Computed values

- ordered HgBe₂S₁.₅Se₁.₅ (P3m1): r2SCAN+D4 CBM effective mass 0.25 m₀
- barium pyroarsenate (Imma): SevenNet-l3i5 (machine-learned potential) modulus of rigidity (Hill average) 68.59 GPa, Young's modulus E in the Hill approximation 173.6 GPa, maximum phonon frequency at Γ (simulation cell) 734.6 cm⁻¹, Poisson's ratio (Voigt–Reuss–Hill average) 0.265, v_L (polycrystal) 6.022 km s⁻¹, isotropic aggregate V_S 3.403 km s⁻¹
- Ta2Nb2GeSi (P4mm): DFT-PBEsol average volume per atom 16 Å³/atom
- Ru₇Nb (Fmm2): TM average volume per atom 14 Å³/atom
- ordered GaP₀.₈Sb₀.₂ (I-4): DFT (LDA) (remark: doubtful: it includes the strain energy of another functional's geometry) formation energy per atom -0.3 eV atom⁻¹
- SnHfSi2O8 (C2/m): DFT (r2SCAN) formation energy per atom -2.7 eV atom⁻¹
- Cr₃VSe₃S₃ (P1): hybrid DFT (HSE06) (remark: not the ground state) max. atomic spin moment m_s 3.145 Bohr magnetons
- GaIn₂Au (R3m): DFT-PBEsol (remark: without LO-TO splitting) ω_max(Γ) 137 cm⁻¹
- barium metaphosphate (P-31m): SCAN+rVV10 formation energy per atom -2.6 eV atom⁻¹
- alpha-silver gallium oxide (R-3m), shear strain of +6.75% between the [1-100] and [11-20] directions: rMS-RPBEl strain energy per atom 11.47 meV per atom, σ_shear 4.691 GPa
- Bi₃Au₄AgBa₂ (P-4m2): hybrid DFT (HSE06) formation energy per atom -0.5 eV atom⁻¹
- SnPbSc₂O₆ (R3): SevenNet-l3i5 (machine-learned potential) average volume per atom 13 Å³/atom